{"formula": "m-HfO2", "case": "C interstitial (C_i), net spin moment: 1 μB for charge +3, 0 μB for charge +2, metastable defect configuration for charge +2", "xc": "HSE06", "remark": "one charge is never the lowest (negative U); such barriers missed their lab check, and real ones can be far lower", "ΔE_b for electron capture, q = +3 (classical, from potential energy curves along the configuration coordinate) [eV]": 0.47, "non-radiative electron-capture barrier by Marcus theory, starting from charge state +3 [eV]": 0.30}